First-principles data

crystal  space group  theory  calculated band gap [eV]
B2 MoW  Pm-3m  GW (G0W0 from PBEsol)  0.00